Simulation summary

## Y₆Ge₃Se₂S (space group C2/m)
PBEsol results
density of states within about 0.4 eV of the Fermi level: 0.291 states/eV per atom
shear modulus (Hill average): 43.24 GPa
Young's modulus (Hill average): 108.7 GPa
highest zone-centre vibration of the computed cell: 226.6 cm⁻¹
energy of mixing from Y2GeSe and Y2GeS in the R-3m structure: 3.954 meV/atom
Poisson's ratio (Hill average): 0.257

## Rb2KWS4 (space group I-42m)
r2SCAN+SOC results
density of states within about 0.4 eV of the Fermi level: 0.568 states/eV per atom

## ZrSnSe₂Te₂ (space group C2/m)
r2SCAN+D3(BJ) results
density of states within about 0.4 eV of the Fermi level: 0.175 states/eV per atom
highest zone-centre vibration of the computed cell: 244.2 cm⁻¹

## Pd2Ni2GeSi (space group P4mm)
r2SCAN results
density of states within about 0.4 eV of the Fermi level: 0.194 states/eV per atom
highest zone-centre vibration of the computed cell: 411.9 cm⁻¹

## TaSi5Mo2Ru4 (space group I4/mmm)
rMS-RPBEl results
density of states within about 0.4 eV of the Fermi level: 0.464 states/eV per atom

## CrFe2Si (space group I4/mmm)
PBEsol results
density of states within about 0.4 eV of the Fermi level: 1.064 states/eV per atom
spin polarisation near the Fermi level: 74.43 %
largest spin moment on one atom: 1.261 μB

## 1T-palladium disulfide
r2SCAN+rVV10 results
density of states within about 0.4 eV of the Fermi level: 0.301 states/eV per atom

## BaMgAu2Zn2 (space group C2/m)
r2SCAN results
density of states within about 0.4 eV of the Fermi level: 0.433 states/eV per atom

## Nb₃VAu₃ (space group P6̄m2)
LDA results
remark: not the ground state
density of states within about 0.4 eV of the Fermi level: 1.079 states/eV per atom
spin polarisation near the Fermi level: 5.90 %
largest spin moment on one atom: 1.594 μB

## ruthenium ditelluride (space group Pa3̄), P = 2 GPa
PBEsol results
remark: doubtful: two programs disagree under PBEsol
density of states within about 0.4 eV of the Fermi level: 0.639 states/eV per atom

## Ti₆ZrMoC₄ (space group R3m)
HSE03+SOC results
density of states within about 0.4 eV of the Fermi level: 0.532 states/eV per atom

## Zr₄ZnAg₃In₄ (space group Imm2)
PBEsol results
density of states within about 0.4 eV of the Fermi level: 0.644 states/eV per atom
shear modulus (Hill average): 55.92 GPa
Young's modulus (Hill average): 143.3 GPa
highest zone-centre vibration of the computed cell: 208.4 cm⁻¹
energy of mixing from ZrAgIn and ZrZnIn in the P63/mmc structure: 6.538 meV/atom
Poisson's ratio (Hill average): 0.281

## PdPtNi8 (space group P4/m)
r2SCAN+rVV10 results
density of states within about 0.4 eV of the Fermi level: 1.178 states/eV per atom
spin polarisation near the Fermi level: -73.70 %
largest spin moment on one atom: 0.787 μB

## La₆SnSiC₂ (space group Fm3̄m)
vdW-DF3-opt1 results
density of states within about 0.4 eV of the Fermi level: 0.557 states/eV per atom

## HfWMo₂Te₈ (space group C2)
r2SCAN+rVV10 results
density of states within about 0.4 eV of the Fermi level: 0.523 states/eV per atom
highest zone-centre vibration of the computed cell: 257.2 cm⁻¹

## Mn3PtAs (space group P-4m2)
LDA results
density of states within about 0.4 eV of the Fermi level: 1.149 states/eV per atom
largest spin moment on one atom: 2.439 μB

## Co8Al3C (space group P422), on the lattice of W8Al3C
BEEF-vdW results
density of states within about 0.4 eV of the Fermi level: 1.410 states/eV per atom
spin polarisation near the Fermi level: -72.26 %
largest spin moment on one atom: 1.589 μB

## Ti₃Fe₂Zn (space group P4/mmm)
N12 results
density of states within about 0.4 eV of the Fermi level: 0.701 states/eV per atom

## In₇N₃Sb₄ (space group R3), P = 2 GPa
LDA results
density of states within about 0.4 eV of the Fermi level: 0.201 states/eV per atom

## IrCo₂Al₃ (space group P4/mmm)
LDA results
density of states within about 0.4 eV of the Fermi level: 0.420 states/eV per atom
largest spin moment on one atom: 0.001 μB

## ZrSc₂Pt₃Pd₃In₃ (space group Imm2)
MS0 results
density of states within about 0.4 eV of the Fermi level: 0.467 states/eV per atom

## Sn₅GeSi₃C₃ (space group P31m)
PBEsol+D3 results
density of states within about 0.4 eV of the Fermi level: 0.237 states/eV per atom

## GaAu2Cu9 (space group P-3m1)
r2SCAN+SOC results
density of states within about 0.4 eV of the Fermi level: 0.302 states/eV per atom

## La3PSe2 (space group C2/m)
r2SCAN+D4 results
density of states within about 0.4 eV of the Fermi level: 0.463 states/eV per atom

## Co2NiCu3Sn6 (space group R-3), at 4 GPa
LDA results
density of states within about 0.4 eV of the Fermi level: 0.559 states/eV per atom

## HfCu₃Se₄ (space group P4̄3m)
r2SCAN results
density of states within about 0.4 eV of the Fermi level: 0.691 states/eV per atom
highest zone-centre vibration of the computed cell: 261.2 cm⁻¹

## LaYPd₂ (space group Pm)
HSE06 results
density of states within about 0.4 eV of the Fermi level: 0.542 states/eV per atom

## CrWCu₈ (space group P2/m)
r2SCAN results
density of states within about 0.4 eV of the Fermi level: 0.512 states/eV per atom
highest zone-centre vibration of the computed cell: 275.1 cm⁻¹

## LaPtSn (space group P-6m2)
WC results
density of states within about 0.4 eV of the Fermi level: 0.599 states/eV per atom

## Ag4Sn (space group I4/m)
r2SCAN+rVV10 results
density of states within about 0.4 eV of the Fermi level: 0.266 states/eV per atom

## IrAgSn₄ (space group P4/mmm)
HISS results
density of states within about 0.4 eV of the Fermi level: 0.354 states/eV per atom

## Sc₂ZrTiAg₈ (space group I4/mmm)
rMS-RPBEl results
density of states within about 0.4 eV of the Fermi level: 0.382 states/eV per atom
spin polarisation near the Fermi level: 11.14 %
largest spin moment on one atom: 0.975 μB